ZrAuZn2, (110) film, about 9 Å thick, with Cd for the outermost Zn by HSE06 hybrid DFT -> electronic DOS in a window of about ±0.2 eV centered on the Fermi energy 0.404 states/eV per atom
Cu3Ti-type Cu$_3$Sn (001), 4.8 Å slab by vdW-DF2 (remark: doubtful) -> electronic DOS in a window of about ±0.2 eV centered on the Fermi energy 0.344 states/eV per atom
trigonal C$_2$Hf$_2$NZr (11$\bar{2}$0) (No. 156), 6.5 Å slab by DFT (PBEsol) -> electronic DOS in a window of about ±0.2 eV centered on the Fermi energy 0.493 states/eV per atom
cubic Ru-Pt-Zn-Al compound RuPtZnAl (No. 216) by TM -> electronic DOS in a window of about ±0.2 eV centered on the Fermi energy 0.294 states/eV per atom, mean Fermi velocity ⟨v$_F$⟩ 7.782 10⁵ m/s
GdFe2B2 (I4/mmm), (100) surface, 3.6 Å film by PBEsol+SOC -> electronic DOS in a window of about ±0.2 eV centered on the Fermi energy 0.686 states/eV per atom, max. atomic spin moment m$_s$ 6.637 μ_B, maximum absolute m$_{orb}$ over all atomic sites 0.084 μ_B
CaLaAuZn (F-43m) by HSE06 hybrid DFT -> electronic DOS in a window of about ±0.2 eV centered on the Fermi energy 0.581 states/eV per atom, mean Fermi velocity ⟨v$_F$⟩ 4.764 10⁵ m/s
Ti4CoSn (P4/mcc), (101) surface, 6.0 Å film by r2SCAN meta-GGA -> electronic DOS in a window of about ±0.2 eV centered on the Fermi energy 1.454 states/eV per atom
tetragonal Y-Rh-Au compound YRhAu$_2$ (100) (No. 139), 6.0 Å slab by r2SCAN meta-GGA -> electronic DOS in a window of about ±0.2 eV centered on the Fermi energy 0.692 states/eV per atom
cubic Ba-Ga-Sn compound Ba$_2$GaSn$_6$ (110) (No. 225), 7.2 Å slab by optB88-vdW (remark: doubtful) -> electronic DOS in a window of about ±0.2 eV centered on the Fermi energy 0.554 states/eV per atom
tetragonal nickel phosphide Ni$_8$P (101) (No. 139), 9.4 Å slab by DFT (PBEsol) -> electronic DOS in a window of about ±0.2 eV centered on the Fermi energy 1.464 states/eV per atom, spin polarization P close to the Fermi level -48.65 %, max. atomic spin moment m$_s$ 0.422 μ_B
orthorhombic As$_2$La$_4$STe (110) (No. 74), 12.2 Å slab by DFT (PBEsol) -> electronic DOS in a window of about ±0.2 eV centered on the Fermi energy 0.366 states/eV per atom
Ge6SiC (R3m), (11-20) surface, 9.5 Å film by DFT (PBEsol) -> electronic DOS in a window of about ±0.2 eV centered on the Fermi energy 0.231 states/eV per atom
tetragonal Ti-Pt compound TiPt (110) (No. 123), 17.7 Å slab by DFT (PBEsol) -> electronic DOS in a window of about ±0.2 eV centered on the Fermi energy 1.175 states/eV per atom
hexagonal niobium iron arsenide Nb$_6$FeAs$_2$ (10$\bar{1}$0) (No. 189), 12.2 Å slab by DFT (PBEsol) -> electronic DOS in a window of about ±0.2 eV centered on the Fermi energy 0.841 states/eV per atom
Y2AuAg3 (P4mm), (110) surface, 10.4 Å film by DFT (PBEsol) (remark: doubtful) -> electronic DOS in a window of about ±0.2 eV centered on the Fermi energy 0.584 states/eV per atom
SnGe2 (I41/amd) by r2SCAN meta-GGA -> electronic DOS in a window of about ±0.2 eV centered on the Fermi energy 0.043 states/eV per atom
tetragonal Sc-Zr-Cu compound Sc$_4$ZrCu$_5$ (No. 123) by HISS -> electronic DOS in a window of about ±0.2 eV centered on the Fermi energy 0.591 states/eV per atom
orthorhombic iridium palladium germanide IrPdGe$_2$ (100) (No. 31), 7.3 Å slab by r²SCAN+SOC -> electronic DOS in a window of about ±0.2 eV centered on the Fermi energy 0.480 states/eV per atom
LaNiAgSi2 (P4/nmm), (100) surface, 4.2 Å film by WC (remark: doubtful) -> electronic DOS in a window of about ±0.2 eV centered on the Fermi energy 0.496 states/eV per atom
orthorhombic Ti-Nb-Co compound Ti$_5$NbCo$_6$ (001) (No. 71), 11.7 Å slab by r2SCAN meta-GGA -> electronic DOS in a window of about ±0.2 eV centered on the Fermi energy 1.149 states/eV per atom
orthorhombic molybdenum diphosphide (No. 36) by DFT (PBEsol) -> electronic DOS in a window of about ±0.2 eV centered on the Fermi energy 0.165 states/eV per atom
tetragonal ordered W$_{0.625}$Mo$_{0.375}$ (110) (No. 123), 11.1 Å slab by HSE12s (remark: doubtful) -> electronic DOS in a window of about ±0.2 eV centered on the Fermi energy 0.593 states/eV per atom
CoNiSi (Pnma), (110) surface, 4.4 Å film by PBEsol+SOC -> electronic DOS in a window of about ±0.2 eV centered on the Fermi energy 1.025 states/eV per atom, max. atomic spin moment m$_s$ 1.223 μ_B, maximum absolute m$_{orb}$ over all atomic sites 0.065 μ_B
manganese rhodium germanide Mn$_2$Rh$_3$Ge, slab cut parallel to the (010) plane, ~13 Å thick, indexed on the ordered crystal's axes, outermost Mn replaced by Re by HSE06 hybrid DFT -> electronic DOS in a window of about ±0.2 eV centered on the Fermi energy 0.252 states/eV per atom, spin polarization P close to the Fermi level 16.22 %, max. atomic spin moment m$_s$ 4.220 μ_B